First-principles data

Crystal & System & Functional & Remark & Result \\
\hline
amorphous InGaZnO$_4$ (a-InGaZnO$_4$) & In atom (bonded to 5 O; 3.65 Å from the defect) at an O vacancy (charge 0; the missing O was bonded to 1 In, 1 Ga and 2 Zn; nearest metals In at 1.7 Å, Zn at 1.9 Å, Zn at 2.1 Å, Ga at 2.6 Å and In at 3.3 Å) & LAK on r2SCAN geometries & such values missed their lab check, which had only other elements; a learned potential made the glass & ¹¹⁵In quadrupolar coupling constant C_Q 169 MHz \\
amorphous In-Ga-O with In:Ga = 1:1 & In atom (bonded to 5 O; 2.32 Å from the defect) at an O vacancy (charge +2; the missing O was bonded to 3 In; nearest metals In at 1.9 Å, In at 2.3 Å, In at 2.4 Å, In at 3.1 Å and Ga at 3.2 Å) & LAK on r2SCAN geometries & such values missed their lab check, which had only other elements; a learned potential made the glass & ¹¹⁵In quadrupolar coupling constant C_Q 172 MHz \\
amorphous In-Ga oxide (In:Ga = 3:1) & In atom (neighbours O at 2.12, 2.12, 2.14, 2.16, 2.29 and 2.36 Å; nearest metal Ga at 3.05 Å; 3.98 Å from the defect) at an O vacancy (charge +2; the missing O was bonded to 2 In and 2 Ga; nearest metals In at 2.2 Å, Ga at 2.4 Å, In at 2.5 Å, Ga at 2.6 Å and Ga at 3.4 Å) & LAK on r2SCAN geometries & such values missed their lab check, which had only other elements; a learned potential made the glass; includes a lasting rearrangement of the glass & ¹¹⁵In quadrupolar coupling constant C_Q -163 MHz; asymmetry parameter η of the electric field gradient tensor 0.88 \\
a-InGaZnO (In:Ga:Zn = 3:1:2) & In atom (bonded to 5 O; to 6 O without the defect; 2.95 Å from the defect) at interstitial H (charge -1; as a hydroxyl; nearest metals In at 2.3 Å, In at 2.4 Å, In at 2.4 Å, In at 2.8 Å and In at 2.9 Å) & DFT-r2SCAN & such values missed their lab check, which had only other elements; a learned potential made the glass; it may ionize in a larger cell; metals trap two of the electrons, and in HSE06 such forms are almost never as stable as charge +1 & ¹¹⁵In quadrupolar coupling constant C_Q 266 MHz; asymmetry parameter η of the electric field gradient tensor 0.14 \\
amorphous In-Ga-Zn oxide (In:Ga:Zn = 4:1:1) & In atom (bonded to 5 O; to 6 O without the defect; 2.56 Å from the defect) at an O vacancy holding one H (charge +1; as H on metal; the missing O was bonded to 2 In, 1 Ga and 1 Zn; nearest metals Ga at 2.0 Å, Zn at 2.2 Å, In at 2.4 Å, In at 2.6 Å and In at 2.8 Å) & LAK on r2SCAN geometries & such values missed their lab check, which had only other elements; a learned potential made the glass & ¹¹⁵In quadrupolar coupling constant C_Q 187 MHz \\
a-InGaZnO (In:Ga:Zn = 10:1:1) & In atom (bonded to 6 O; 2.57 Å from the defect) at interstitial H (charge -1; as H on metal; nearest metals In at 1.9 Å, In at 2.2 Å, In at 2.6 Å, In at 3.2 Å and In at 3.3 Å) & HSE06 on r2SCAN geometries & such values missed their lab check, which had only other elements; a learned potential made the glass; usually not the lowest form at this charge & ¹¹⁵In quadrupolar coupling constant C_Q 129 MHz \\
a-InGaZnO (In:Ga:Zn = 2:1:1) & In atom (bonded to 7 O; to 6 O without the defect; 3.56 Å from the defect) at an O vacancy holding one H (charge -1; as H on metal; the missing O was bonded to 3 In and 1 Ga; nearest metals In at 1.8 Å, In at 2.4 Å, Ga at 2.6 Å, In at 3.5 Å and In at 3.6 Å) & DFT-r2SCAN & such values missed their lab check, which had only other elements; a learned potential made the glass; it may ionize in a larger cell; metals trap two of the electrons, and in HSE06 such forms are almost never as stable as charge +1; includes a lasting rearrangement of the glass & ¹¹⁵In quadrupolar coupling constant C_Q 101 MHz; asymmetry parameter η of the electric field gradient tensor 0.62 \\
a-InGaZnO (In:Ga:Zn = 4:2:3) & In atom (bonded to 6 O at 2.11 to 2.42 Å), pristine structure from quench run 4 & DFT-r2SCAN & such values missed their lab check, which had only other elements; a learned potential made the glass & ¹¹⁵In quadrupolar coupling constant C_Q 265 MHz; asymmetry parameter η of the electric field gradient tensor 0.24 \\
a-InGaZnO (In:Ga:Zn = 3:1:1) & In atom (bonded to 5 O; 2.86 Å from the defect) at an O vacancy (charge +2; the missing O was bonded to 2 In and 2 Zn; nearest metals Zn at 2.2 Å, Zn at 2.7 Å, In at 2.9 Å, Ga at 3.1 Å and Ga at 3.1 Å) & LAK on r2SCAN geometries & such values missed their lab check, which had only other elements; a learned potential made the glass & ¹¹⁵In quadrupolar coupling constant C_Q 177 MHz \\
a-InGaZnO (In:Ga:Zn = 5:1:6) & In atom (with a share of the trapped electrons; neighbours O at 2.14, 2.27, 2.34 and 2.42 Å; nearest metal Zn at 2.84 Å; 1.57 Å from the defect) at an O vacancy holding one H (charge -1; as H on metal; the missing O was bonded to 2 In and 2 Zn; nearest metals In at 1.6 Å, In at 1.9 Å, In at 2.5 Å, Zn at 2.5 Å and Zn at 2.8 Å) & LAK on r2SCAN geometries & such values missed their lab check, which had only other elements; a learned potential made the glass; it may ionize in a larger cell; metals trap two of the electrons, and in HSE06 such forms are almost never as stable as charge +1; includes a lasting rearrangement of the glass & ¹¹⁵In quadrupolar coupling constant C_Q -230 MHz; asymmetry parameter η of the electric field gradient tensor 0.73 \\
a-InGaZnO (In:Ga:Zn = 2:2:1) & In atom (bonded to 6 O; to 5 O without the defect; 3.57 Å from the defect) at interstitial H (charge -1; as H on metal; nearest metals In at 1.8 Å, In at 2.1 Å, Ga at 3.3 Å, Zn at 3.4 Å and In at 3.6 Å) & DFT-r2SCAN & such values missed their lab check, which had only other elements; a learned potential made the glass; usually not the lowest form at this charge & ¹¹⁵In quadrupolar coupling constant C_Q -311 MHz; asymmetry parameter η of the electric field gradient tensor 0.40 \\